With rev-vdW-DF2//r2SCAN+rVV10, we obtain for the etch step (*Ge)(*GeH)(*Si)Si(OH) + HF(g) + HF(g) → (*Ge)(*Si)SiF(OH) + *GeH2 + HF(g) (HF breaking the Si-Ge dimer bond, with a second HF as the proton's relay) on OH/H-terminated Si₀.₅Ge₀.₅(100) (OH on Si and H on Ge in each dimer, alternating sides of the row) (reacting Si initially bonded to O (1.66 Å), Si (2.36 Å), Ge (2.40 Å) and Ge (2.46 Å), breaking the 2.46 Å bond, cell area 1.22 nm²) (remark: r2SCAN+rVV10 missed its lab check on barriers; one random arrangement of the alloy) an intrinsic activation barrier (referenced to the adsorbed reactants) of 1.25 eV, a transition-state energy relative to the separated reactants of 0.08 eV and a reverse barrier height measured from the adsorbed product state of 1.82 eV. With r2SCAN+rVV10, we obtain for the band of the twist of SiH2 bonded to two Si (2 modes per cell) at the reacting site before the step H* + H* → H2(g) (with both atoms from the first of two neighbouring top atoms that aren't dimerised (SiH-H and SiH-H); each site atom also has an outer H) on H-terminated Si(001)-(2×1) (2.4 nm² per periodic cell) an intensity-weighted centroid of the harmonic frequencies of 606 cm⁻¹ and a harmonic wavenumber with deuterium substituted for hydrogen of 429 cm⁻¹. With transition-state theory on r2SCAN+rVV10, we obtain for the reaction H* + H* → H2(g) (recombinative desorption) at neighbouring atoms of two dimers in one row (Ge-H and Ge-H) on otherwise clean Ge(001)-2×1, with one Sb atom as the first atom's partner in its dimer (2.56 nm² cell) (remark: this method missed its lab check on barriers) a log₁₀ of the first-order rate constant for barrier crossing at 300 °C, in s⁻¹ of -0.4, a log₁₀ of the first-order rate constant for barrier crossing at 400 °C, in s⁻¹ of 1.6 and a log₁₀ of the first-order rate constant for barrier crossing at 500 °C, in s⁻¹ of 3.1. Calculations on gaseous WClBr (name: bromochlorotungsten) with binary-encounter-Bethe (BEB) theory on Hartree-Fock orbitals with an ωB97M-V threshold (remark: not checked against measurements; Hartree-Fock's electronic state may differ from DFT's; a ground state's spin is unsure) yield a Maxwellian-averaged ionization rate coefficient at an electron temperature of 2 eV of 4.2e-16 m³/s, a Maxwellian-averaged ionization rate coefficient at an electron temperature of 3 eV of 3.2e-15 m³/s, a Maxwellian-averaged ionization rate coefficient at an electron temperature of 5 eV of 2e-14 m³/s and a Maxwellian-averaged ionization rate coefficient at an electron temperature of 10 eV of 9.6e-14 m³/s. Calculations on the reaction Ru(tmm)(CO)3 → Ru(tmm)(CO)2* + CO (Ru(tmm)(CO)3 = tricarbonyl(trimethylenemethane)ruthenium) at a full inhibitor layer of benzoic acid (bound by PhCOOH + OH* → C7H5O2* + H2O; 0.7 per nm²) on methylated amorphous SiO₂ with 2.8 Si-CH₃/nm² and 1.4 OH/nm² (model of SiOCH) (1.45 nm² slab cell, gas phase at 10 Pa) with transition-state theory on optB88-vdW//r2SCAN+rVV10 (remark: not checked against measurements; one patch of a glass that a learned potential made; the slab may have a lower form; with estimated vibrations) yield a log10 of net reaction events per site per second at 150 °C, disregarding competing reactions of -11.0, a log10 of net reaction events per site per second at 250 °C, disregarding competing reactions of -9.0 and a log10 of net reaction events per site per second at 350 °C, disregarding competing reactions of -7.7. Calculations on the gas-phase dissociative ionization e⁻ + Pd(allyl)2 → Pd(allyl)⁺ + allyl + 2 e⁻ with B2GP-PLYP-D3(BJ)//ωB97X-D3(BJ) (remark: not checked against measurements) yield an Eth (thermochemical, 0 K) of 9.42 eV. With r2SCAN ΔSCF, we obtain for an In atom (neighbours O at 2.08, 2.16, 2.16 and 2.29 Å; H at 1.79 Å; nearest metal In at 2.99 Å; 1.79 Å from the defect) at interstitial H (charge -1; as H on metal; nearest metals In at 1.8 Å, In at 2.1 Å, Zn at 2.6 Å, Ga at 3.1 Å and In at 3.2 Å) in amorphous oxide with a metal composition of In:Ga:Zn = 3:1:2 (remark: not checked against measurements; a learned potential made the glass; usually not the lowest form at this charge; without the cell's charged background, about 0.2 eV higher per unit of positive charge) an In 3d chemical shift in binding energy, referenced to the average of all In sites in the defect-free film of 0.07 eV. Calculations on the reaction SiMe2Cl2 → SiC2H6* + Cl* + Cl* (SiMe2Cl2 = dichlorodimethylsilane) on bare Ru(0001) (1.01 nm² cell, gas at 10 Pa) with transition-state theory on r2SCAN+rVV10 (remark: this method missed its lab check on sticking probabilities; with estimated vibrations) yield a lg(A/s⁻¹) for the forward reaction of the adsorbed reactant, T = 250 °C of 12.3 and a log10(k/s⁻¹) from the adsorbed state at 250 °C of 7.6. With hybrid DFT (HSE06), we obtain for a ruthenium-for-hafnium substitution (Ru_Hf) in ferroelectric orthorhombic hafnium oxide a shortest Ru–O separation, defect charge +3 of 1.82 angstrom, an off-center displacement of Ru (charge state +3) of 0.12 angstrom, a shortest Ru–O separation, defect charge +2 of 1.82 angstrom, an off-center displacement of Ru (charge state +2) of 0.06 angstrom, a shortest Ru–O separation, defect charge +1 of 1.88 angstrom and an off-center displacement of Ru (charge state +1) of 0.29 angstrom. With r2SCAN with spin–orbit coupling + Boltzmann transport with a constant relaxation time, we obtain for GaNb4S8 (F-43m) (r2SCAN structure) (remark: the same calculation in r2SCAN missed its lab check on Hall coefficients for a constant mean free path) a 295 K ordinary Hall coeff. (low field, − for electrons, + for holes) of -16.5 ×10⁻¹⁰ m³/C. Calculations on an O atom (bonded to 3 Ga at 1.79 to 1.94 Å; 1.0 Å into the β-Ga2O3 from the interface) in a stack of SiO₂ (amorphous) on Ga₂O₃(010) (β phase) with PBEsol ΔSCF on HSE06 geometries (remark: atoms' shifts narrowly missed their lab check; one small model of the interface) yield an O 1s binding energy shift with respect to the average peak position within the β-Ga₂O₃ of -0.57 eV, an initial-state part of the O 1s shift (relative to the mean line inside the β-Ga2O3) of -0.74 eV and a final-state (screening) part of the O 1s shift (relative to the mean line inside the β-Ga2O3) of 0.17 eV. With HSE06-D3(BJ)//r2SCAN+rVV10, we obtain for a neutral Ge atom on Ga's site in clean (101̄0)-oriented GaN surface (in-plane supercell area 1.32 nm²) (remark: r2SCAN+rVV10 missed its lab check; the reference has a trapped carrier, so it depends on that one's depth) an E_seg (layer 6 → top layer), negative if favorable of -1.11 eV, a segregation energy from the 6th to the 2nd atomic layer, negative if favorable of -1.03 eV, a 6th-to-3rd-layer segregation energy, negative when segregation is favoured of -0.25 eV and an E_seg, 6th → 4th layer (negative if favorable) of -0.34 eV.